{"formula": "InAs (F-43m) with Hg on 6.25% of the In sites (1.1×10²¹ cm⁻³)", "case": "periodic array of neutral dopants, at the undoped r2SCAN+rVV10 lattice, site symmetry -43m", "xc": "r2SCAN", "remark": "not checked against measurements", "average distance from Hg to its nearest neighbors [Å]": 2.627, "distance of Hg from the ideal lattice position [Å]": 0.00, "mean NN distance dNN of the replaced atom (undoped host) [Å]": 2.634}